Calculated properties

1. underdense amorphous InGaZnO4 of density 4.75 g/cm³, O atom (bonded to 1 Ga and 2 Zn; 2.79 Å from the defect) at interstitial H (charge -1; as H on metal; nearest metals Ga at 1.6 Å, Zn at 2.4 Å, Ga at 3.3 Å, Zn at 3.4 Å and Zn at 3.5 Å): HSE06 on r2SCAN geometries (remark: such values missed their lab check; a learned potential made the glass; usually not the lowest form at this charge) C_Q(¹⁷O) 4.23 MHz